DFT results

crystal & case & method & remark & formation energy of the added H, relative to H$_{2}$ at 0 K, uncorrected [eV] & Bader electron transfer ΔN (defect → bottom-electrode atoms) & number of electrons accepted from the defect by the atoms of the top electrode itself, from Bader charge analysis & Bader charge of the added H [e] \\
\hline
wurtzite Al$_{0.67}$Sc$_{0.33}$N(0001) film sandwiched between two Pt(111) electrodes under short-circuit boundary conditions & 8 cation planes thick, ordered alloy with zigzag chains of the rarer cation, fcc Pt strained to fit the film, abrupt single-domain model, polarized from bottom to top, with one added H atom in the layer of cation plane 5 from the bottom, one per 55 Å², neutral cell & r²SCAN+rVV10 & not checked against measurements & 0.53 & 0.14 & 0.22 & 0.36 \\